## bare β-Ga2O3(010), ordered monolayer of the thiol C8H18S (R-SH → RS* + H*, R = octyl, H* on a surface anion), 4.37 molecules per nm², 3 per cell
rev-vdW-DF2 results
remark: this kind of calculation missed its lab check
monolayer thickness (top atom of the uncoated surface to top atom of the molecules, excluding H): 9.4 Å

## the aqueous cleavage of the Si-C bond of Si(OH)3-CH3 (a cluster model of a low-k organosilicate) by F⁻, 4 further explicit waters, etchant at 1 mol/L, an alternative to the lowest path found, dissociative path
PBE0-D3(BJ)/SMD//B3LYP-D4 results
remark: this method missed its lab check; rough, as a constrained structure stands in for a saddle
free energy of activation ΔG_act (25 °C, max. rise from reactants or any prior minimum): 186.5 kJ/mol

## S-for-anion substituted Pca21 HfO2, 3.12% of the anion sites, fully relaxed Hf32O62S2 supercell
r²SCAN+rVV10 results
volume per cation: 33.63 Å3
mean polar displacement of the anions from their fluorite sites: 0.321 Å

## monoclinic hafnium(IV) oxide (P2_1/c, monoclinic), defect pair of a hydrogen interstitial and an indium-on-hafnium substitution, lowest formation energy configuration for each q
DD-r²SCAN results
remark: the supercell may bias an open shell's anisotropy; not checked against measurements
∂E^f/∂ε_biax, (001) plane, tensile ε > 0, q = +1, EF = VBM: -88 meV/%
strain derivative of the defect formation energy under uniaxial tension along [100], charge state +1, Fermi level at the VBM: -8 meV/%

## interstitial O in amorphous InGaZnO4 (cooling rate of 3 × 10¹² K/s), at a site where it rests at charge 0 as a peroxide ion, with O bonded to Ga at 2.01 Å, In at 2.19 Å, In at 2.30 Å, and O bonded to Zn at 1.96 Å, In at 2.42 Å, Fermi level at the conduction band minimum, against ½O2
HISS results
remark: a learned potential made the glass; not checked against measurements, and a related check on crystals missed; a single hole may be bound too weakly; one site in one model
formation energy in charge state -1: 0.00 eV

## Sb atom inserted into amorphous SiBCN containing 8% H, charge state q = +1, electron chemical potential at midgap, average over the cells' most stable sites
HSE06 on r²SCAN geometries results
remark: not checked against measurements; the glass is a bond-switching model; the guest binds to a flaw of the glass in some cells; the glass settled further in some cells; charge or spin leaves the guest in some cells; an electronic state is unsure
incorporation energy relative to an isolated Sb atom: -0.72 eV

## monoclinic ZrO2 (P21/c), Ca on Zr's site next to a vacancy of O, charge -1, spin 1/2, on the O site with 3 Zr at a mean 2.09 Å, about C1 symmetry, nucleus: O with 4 Zr at 2.16 to 2.27 Å, 2.21 Å from the atom with the most spin
r²SCAN on HSE06 geometries results
¹⁷O NQCC: -0.56 MHz
N↑ − N↓ in the atom's Voronoi cell: 0.010 electrons

## substitutional Pd at the Ni site 1.6 Å below the Ni/Si-terminated NiSi(010) surface, indices refer to a cell with b < a < c
r²SCAN+rVV10 on rescaled rev-vdW-DF2 geometries results
remark: the same calculation in rev-vdW-DF2 missed its lab check on pure metals
substitution energy of Pd for Ni relative to solid Pd and ferromagnetic bulk Ni: 0.28 eV
energy change on moving the impurity to this site from an equivalent site 5.0 Å below the surface: 0.03 eV

## cleavage of SiH4* into SiH3* + H* on a TaSi2(10-12) slab terminated by Si and pre-covered by 3.9 N(CH3)2 per nm², in-plane cell area 1.53 nm²
RPBE//rev-vdW-DF2 results
remark: not checked against measurements; the layer rearranges into a higher form than its reference, and a lower one may exist; the surface itself rearranges
ΔrE for separately adsorbed species: -0.50 eV

## [Zr(C6H12NO3)(OH)(H2O)](aq), distorted octahedral, singlet, ligand bound by 3 alcohol O and 1 amine N; ligand, in any protonation state: triethanolamine
ωB97M-V/SMD//B3LYP-D4 with no outer waters results
highest occupied molecular orbital (HOMO) energy: -9.312 eV
ε_LUMO (orbital may be diffuse): 0.773 eV
implicit solvation energy: -119.8 kJ/mol
electric dipole moment: 10.77 D

## gaseous Hf(OMe)4(OMe2), name: (dimethyl ether)tetramethoxohafnium
ωB97X-D3(BJ) results
shortest Hf–O bond length (central atom to ligand): 1.931 Å
longest Hf–O distance from the central atom to a ligand: 2.356 Å
smallest angle subtended at hafnium by two bonded oxygen atoms: 79 degrees
widest angle at hafnium between two Hf–O bonds: 178 degrees

## the reaction N2H4* → 2 NH2* on Ru(0001) precovered with 1.3 dmbd per nm², 1.59 nm² cell, dmbd: 2,3-dimethylbutadiene
harmonic transition-state theory on rev-vdW-DF2 results
remark: this method missed its lab check on clean surfaces' barriers; any barrier to entering the layer is left out
base-10 logarithm of the reaction probability per incident gas molecule at 300 °C, if not blocked by the layer: 0.0

## the reaction Ru(CO)4* → Ru(CO)3* + CO* on Al/Ru-terminated RuAl(110)
RPBE//rev-vdW-DF2 results
remark: this method puts whole depositions too far uphill; a bond is so stretched that an adsorbate may be little more than its pieces; a ligand is bound by another atom than usual
ΔrE for separately adsorbed species: -0.12 eV

## cobalt disilicide (Fm-3m, cubic), brittle cleavage along a (111) sheet of Ti solutes occupying Co lattice sites, C1 fluorite type, Ti density 2.05 nm⁻² (1/4 planar primitive cells), cell kept neutral, split between atomic planes 1.53 Å apart, Si as the outermost layer on each side
r²SCAN+rVV10 on r²SCAN geometries results
remark: not checked against measurements
change in rigid work of separation per Ti atom relative to the pure crystal: -0.70 eV
maximum traction under rigid separation (estimated at the r2SCAN peak-traction opening): 30.5 GPa
estimated change in peak cohesive stress (σ_max − σ_max,pure)/σ_max,pure at the r2SCAN peak-traction opening: -4.1 %

## reactant complex of the gas-phase protolysis MoO2(acac)2 + HCl → MoO2(acac)Cl + Hacac, singlet; Hacac: acetylacetone (enol), acac: acetylacetonate
ωB97X-D3(BJ) results
scissile Mo–O bond distance: 1.98 Å
Mayer bond order of the Mo–O bond broken in the reaction: 1.05
scissile H–Cl bond distance: 1.30 Å
Mayer bond order of the H–Cl bond broken in the reaction: 0.92
Mo–Cl separation for the bond created by the reaction: 4.19 Å
Mayer bond order of the Mo–Cl bond formed in the reaction: 0.03

## TiN(111), with a full layer of NH in the places of the next N, F atom (bonded to Ti of the surface) of reacted NF3 (split into F2HN (with H from the slab, with no bond to the surface) and F (on Ti)), coverage 1.08 per nm²
RPBE ΔSCF on r²SCAN+rVV10 geometries results
remark: not checked against measurements; an idealized termination; other products may be lower
F 1s binding energy shift relative to F bonded to N in gas-phase NF3 (work function of the adsorbate-free surface added): -7.29 eV

## interstitial hydrogen close to the interface between SiO2 and GaN(1-100), 5.3 Å deep on the GaN side of interface 1, q = +1 bonds to 1 N, q = -1 bonds to 3 Ga
r²SCAN results
remark: one site in one model; one charge is only metastable; its depth differs with its charge; the same calculation in HSE06 missed its lab check
thermodynamic charge-state transition energy (+1/0) from the valence band top of GaN: 2.94 eV

## H3PO4-mediated Cd–S bond scission in the CdS model cluster Cd(OH)(H2O)2-SH in water, 3 additional explicit water molecules, 1 M etchant, direct pathway without adduct formation
ωB97M-V/C-PCM//B3LYP-D4 results
remark: this method missed its lab check; includes the metal's uptake of water; the metal may hold too few waters
reactant-complex free energy at 25 °C, referenced to the free reactants: -56.2 kJ/mol
Gibbs energy of the transition state relative to the separated reactants (2 Cd-O bonds form and Cd-S breaks, 25 °C): -19.9 kJ/mol
Gibbs free energy of the product complex relative to the separated reactants at 25 °C: -11.5 kJ/mol

## β-Si3N4(0001) with surface densities of 6.0 nm⁻² for NH2 and 6.0 nm⁻² for NH, band of the antisymmetric Si-N stretch of NH bonded to two Si (mixed with the bend of NH bonded to two Si; 9 modes per cell), in-plane cell area of 1.5 nm²
GGA-PBEsol results
remark: not checked against measurements; rough, from few k-points
IR intensity per cell summed over both in-plane directions: 2800 km/mol

## molybdenum (Im-3m, cubic), random distribution of Ta on the Mo sublattice, 6.0 defects per 100 lattice sites
GGA-PBEsol results
N(EF): 0.51 states/(eV atom)

## otherwise H-terminated AlN(0001), reaction H2(g) + C2H5* → H* + C2H6(g) (exchange with a surface group; the molecule's H atom bonds to the surface group's C atom, and the rest of the molecule stays on the surface) at a surface Al atom, three out of four top-layer atoms carry H, as does an Al next to the site, 1.00 nm² simulation cell
transition-state theory on RPBE//r²SCAN+rVV10 results
remark: not checked against measurements; a higher saddle may lie on the way
log rate (base 10, s⁻¹ per free site) with the gas at 1 Torr as the initial state, at 1100 °C: 1.8
log rate (base 10, s⁻¹ per free site) with the gas at 1 Torr as the initial state, at 1350 °C: 2.2
log rate (base 10, s⁻¹ per free site) with the gas at 1 Torr as the initial state, at 1600 °C: 2.5

## In-As hydrolysis step in acidic wet etching of InAs (modeled by the InCl2(H2O)-AsH2 cluster) with aqueous H3O⁺, explicit solvation by 3 extra waters, 1 molar etchant, hydrolytic mechanism
PBE0-D3(BJ)/SMD//B3LYP-D4 results
remark: this method missed its lab check; includes the metal's uptake of water; the metal may hold too few waters
ΔG_TS1 relative to infinitely separated reactants (transfer of 2 H), 25 °C: 64.8 kJ/mol

## α-quartz SiO2 (P3221), As on Si's site next to C on O's site, in its lowest form at each charge
HSE06 results
remark: not checked against measurements
defect relaxation volume for q = 0: 24.4 Å3

## non-crystalline In–Ga–Zn oxide with [In]:[Ga]:[Zn] = 1:2:1, O atom (bonded to 1 In, 2 Ga and 1 Zn; 3.35 Å from the defect) at an O vacancy holding two H (charge +2; as one H on metal and a hydroxyl; the missing O was bonded to 2 In, 1 Ga and 1 Zn; nearest metals Zn at 2.0 Å, In at 2.2 Å, In at 2.3 Å, Ga at 2.5 Å and In at 3.4 Å)
r²SCAN results
remark: such values missed their lab check; a learned potential made the glass
C_Q (e²qQ/h) of ¹⁷O: -2.14 MHz
quadrupolar asymmetry: 0.75

## IrF6 adsorbed on Ir(211) already carrying 6.4 CH3 adsorbates per square nanometre, in-plane cell area 1.09 nm²
rev-vdW-DF2 results
remark: this method missed its lab check on clean surfaces
ΔE_ads (negative for stable adsorption): -2.43 eV

## Ge dangling bond with two Ge and one Si back-bond near the SiO2/Si0.25Ge0.75(001) interface, the Si0.25Ge0.75 relaxed, 0.5 Å into the Si0.25Ge0.75 from interface 2, total charge 0, reaction: Ge• + HCl → Ge-Cl + H
LC-ωPBE results
remark: one path at one site in one model; a route with other bond changes is lower; not checked against measurements
transition-state energy relative to the isolated neutral dangling bond and gas-phase HCl: 1.51 eV

## α-Al2O3 (R-3c), C on Al's site next to Y on Al's site, charge 0, spin 1/2, about C1 symmetry, nucleus: O with 1 C at 1.38 Å and 3 Al at 1.95 to 2.18 Å, 1.38 Å from the atom with the most spin
DD-PBE0 on HSE06 geometries results
a_iso(¹⁷O): -14.6 MHz
axial component of the ¹⁷O hyperfine tensor, (A∥ − A_iso)/2: -13.5 MHz
¹⁷O NQCC: -8.95 MHz
N↑ − N↓ in the atom's Voronoi cell: 0.064 electrons

## H-terminated Si(110) (one H per surface Si atom), band of the bend of SiH bonded to three Si (8 modes per cell) at the reacting site after the step Si-H* + MoO2Cl2 → Si-MoO2Cl* + HCl, in-plane cell area of 1.3 nm²
r²SCAN+rVV10 results
remark: not checked against measurements; the product may have lower forms
infrared intensity I⊥ (per cell, field perpendicular to the surface plane): 4.1 km/mol

## hafnon (hafnium(IV) silicate), defect pair of a phosphorus-on-silicon substitution and a lanthanum-on-hafnium substitution, q = -2, point group C1
r²SCAN results
average distance between the defect P atom and 3 neighboring O atoms: 1.565 Å
total spin moment m_spin: 0 μB

## hydroxylated MgO(111) (13.1 bridging OH/nm²), surface O atom (bonded to H and Mg, and to Si of the adsorbate; donating an H bond to O; 0.7 Å above the adsorbate-free surface's top heavy atom) beside intact adsorbed SiH2Cl2, adsorbed at a surface density of 1.09 × 10¹⁴ per cm²
r²SCAN on r²SCAN+rVV10 geometries results
remark: at best metastable, as a reacted form is lower; a bond of the surface opens
net Bader charge of the oxygen atom in the ground state: -1.55 e
Q_Bader of O (final state, incl. core-hole charge): -0.94 e

## otherwise clean Si0.5Ge0.5(001)-2×1, strained to the lattice of Si (−2.0%), reaction PH* → P* + H* (decomposition of an adsorbed fragment; the group's H moves to a surface Si atom that is two bonds from its site) bridging the two atoms of one dimer (Si and Si), 2.36 nm² cell
RPBE//r²SCAN+rVV10 results
remark: r2SCAN+rVV10 missed its lab check on barriers; one random arrangement of the alloy
energy barrier: 0.81 eV
barrier for the reverse reaction: 0.72 eV

## metathesis reaction ScCl3 + GeH4 → ScHCl2 + GeH3Cl in the gas phase
r²SCAN-D4//ωB97X-D3(BJ) results
remark: not checked against measurements
heat of reaction ΔH at 298 K: 163.9 kJ/mol